DFT results

| Formula | Symmetry | System | Functional | Result |
|---|---|---|---|---|
| GaAl₇N₈ | Cm | Bi dopant on a Ga site, alloy with an ordered atomic arrangement | DD-RSH-CAM | shortest Bi–N bond length, q = -1 2.22 angstrom; Bi displacement from the ideal lattice site, charge state -1 0.27 angstrom; shortest Bi–N bond length, q = -2 2.24 angstrom; Bi displacement from the ideal lattice site, charge state -2 0.38 angstrom |
| InAl₇N₈ | Cm | Bi dopant on an Al site, alloy with ordered site occupancy, 2a crystallographic site with 4 adjacent nitrogen atoms, 1.91 Å away on average | hybrid DFT (HSE06) | shortest Bi–N bond length, q = +2 2.07 angstrom; Bi displacement from the ideal lattice site, charge state +2 0.01 angstrom; shortest Bi–N bond length, q = +1 2.16 angstrom; Bi displacement from the ideal lattice site, charge state +1 0.04 angstrom; shortest Bi–N bond length, q = 0 2.21 angstrom; Bi displacement from the ideal lattice site, charge state 0 0.11 angstrom |